CaMg in Imma by MACE-MPA-0 (machine-learned potential) => energy relative to the R-3m ordering -36.30 meV per atom